Computed values

1. Co2NiAl [R3m], (11-20) surface, 6.4 Å film: PBEsol E_surf 2.17 J m-2
2. cesium strontium zinc sulfide (Cs2SrZn2S4) [C2/m, monoclinic], (010) surface plane, 8.1 Å thin film: r2SCAN E_surf 0.52 J m-2
3. Ca3Pt4Ga2 [C2/m], (010) surface, 8.5 Å film: HSE06 (remark: doubtful: it includes the strain energy of another functional's geometry) E_surf 1.13 J m-2
4. SrNiSiN [P4/nmm], (100) surface, 3.7 Å film: PBEsol E_surf 1.29 J m-2
5. Sc3Pd2Ni intermetallic [P-3m1, trigonal], (10-10) surface plane, 11.8 Å thin film: HSE06 (remark: doubtful: it includes the strain energy of another functional's geometry) E_surf 1.44 J m-2
6. TlNa2PS4 (100) [I-42m, tetragonal], 7.0 Å thin film: r²SCAN+rVV10 E_surf 0.39 J m-2
7. ordered In0.25Al0.75Sb (11-20) [R3m, rhombohedral], 4.4 Å thin film: LDA (remark: doubtful: it includes the strain energy of another functional's geometry) E_surf 0.58 J m-2
8. Ti5Ru4Pd intermetallic [P4/mmm, tetragonal], (101) surface plane, 9.0 Å thin film: HSE06 (remark: doubtful: it includes the strain energy of another functional's geometry) E_surf 2.79 J m-2